DFT results

glassy InGaZnO₄, H atom (neighbours Ga at 1.64 Å (which has 4 O), In at 2.07 Å (5 O); nearest O at 2.49 and 2.49 Å) at an O vacancy holding one H (charge 0; as H on metal; the missing O was bonded to 2 In, 1 Ga and 1 Zn; nearest metals Ga at 2.1 Å, In at 2.2 Å, Zn at 2.3 Å, In at 2.3 Å and Zn at 3.3 Å)
functional: LAK on r²SCAN geometries
remark: not checked against measurements; a learned potential made the glass; the structure isn't a minimum in HSE06; it may ionize in a larger cell; this form is never the stable one in HSE06
isotropic ¹H hyperfine coupling: 30.1 MHz
principal ¹H hyperfine value (smallest in size): 23.9 MHz
principal ¹H hyperfine value (middle in size): 24.8 MHz
principal ¹H hyperfine value (largest in size): 41.7 MHz

amorphous Ga2O3, H atom (neighbours Ga at 1.61 Å (which has 3 O), Ga at 2.16 Å (3 O); nearest O at 2.60 and 2.69 Å) at an O vacancy holding one H (charge 0; as H on metal; the missing O was bonded to 3 Ga; nearest metals Ga at 1.8 Å, Ga at 1.9 Å, Ga at 2.1 Å, Ga at 3.1 Å and Ga at 3.3 Å)
functional: HSE06 on r²SCAN geometries
remark: not checked against measurements; a learned potential made the glass; this form is never the stable one in HSE06
isotropic ¹H hyperfine coupling: 97 MHz
principal ¹H hyperfine value (smallest in size): 85.0 MHz
principal ¹H hyperfine value (middle in size): 86.0 MHz
principal ¹H hyperfine value (largest in size): 121 MHz